Calculated properties

ZnSb2O6 (P42/mnm) (temperature: 300) was studied in Boltzmann equation in the hybrid HSE06, where its Tr(κph)/3 at 300 K at the HSE06 level equals 19.9 W m-1 K-1, its HSE06-BTE phonon thermal conductivity at 300 K, minimised over all directions equals 19.80 W m-1 K-1, its ratio of κL along the most conductive direction to that along the least conductive at 300 K (Boltzmann transport, HSE06) equals 1.02, its mean frequency-normalised phonon linewidth at 300 K from HSE06 Boltzmann transport equals 1.03 % and its coherence fraction κC/κL at 300 K (HSE06, BTE) equals 1.78 %.

CuCdPt₂O₆ (copper cadmium platinum oxide) (#65) (temperature: 300) was studied in Boltzmann equation in the hybrid HSE06 (remark: without scattering by spins, k-mesh untested), where its Tr(κph)/3 at 300 K at the HSE06 level equals 34.7 W m-1 K-1, its HSE06-BTE phonon thermal conductivity at 300 K, minimised over all directions equals 21.80 W m-1 K-1 and its ratio of κL along the most conductive direction to that along the least conductive at 300 K (Boltzmann transport, HSE06) equals 2.47.